Simulation summary

r2SCAN+SOC run on Zr4Ga2BC in P2/m (remark: doubtful: it includes the strain energy of another functional's geometry) finished: Zr2GaC–Zr2GaB mixing energy (R-3m endmembers as reference) = 0.545 meV per atom